Computed values

compound  space group  system  theory  remark  result
Ti4C2SSe (11-20)  P-6m2, no. 187  slab thickness = 6.4 Å  r2SCAN+D3(BJ)-ATM  -  surface energy 2.44 J/m²
Al3CuY2 (010)  Cm, no. 8  slab thickness = 11.1 Å  HSE06  -  work function 3.80 eV
W3CoB3  Cmcm  neutral B interstitial, 42-atom cell  r2SCAN  -  density of states within about 0.4 eV of the Fermi level 0.368 states/eV per atom
Hf5Si4  P41212, no. 92  Ta-on-Hf substitution (Ta(Hf)) (6-fold site), 1 in every 20 substituted  r2SCAN  -  substitution energy 0.06 eV
Ag2Pd3Pt (001)  P21/m, no. 11  slab thickness = 8.4 Å  r2SCAN  -  surface energy 1.46 J/m²
AuNi2Se3  P-3m1, no. 164  Pt-on-Ni substitution (Pt(Ni)) (6-fold site), 1 in every 12 substituted  r2SCAN  -  substitution energy -0.13 eV
AlGaGe2Se2  P2/m  -  LDA  -  hole mass (harmonic mean over directions) 0.150 m_e; shear modulus (Hill average) 22.01 GPa; Young's modulus (Hill average) 55.37 GPa; highest zone-centre vibration of the computed cell 392.7 cm⁻¹; energy of mixing from GaGeSe and AlGeSe in the R-3m structure -3.197 meV/atom; Poisson's ratio (Hill average) 0.258
Ba2NH  R3m, no. 160  C-on-N substitution (C(N)), 1 in every 7 substituted  BLYP  -  net spin moment of the cell 1 μB; largest spin moment on one atom 0.584 μB
Sb3AsTe3  C2/m  neutral Sb vacancy (site 2 of 3), 42-atom cell  r2SCAN  -  density of states within about 0.4 eV of the Fermi level 0.296 states/eV per atom
Pd3VTe8  C2/m, no. 12  P-on-Te substitution (P(Te)) (site 1 of 3), 1 in every 24 substituted  r2SCAN  not the ground state  substitution energy 0.83 eV
Sn2Sr5  C2/c, no. 15  -  BEEF-vdW  doubtful: it includes the strain energy of another functional's geometry  formation energy -0.48 eV per atom
Sn4S4Se3Te  Cm, no. 8  -  HSE06  -  theoretical widest gap near the Fermi level 0.769 eV; theoretical gap between filled and empty levels 0.769 eV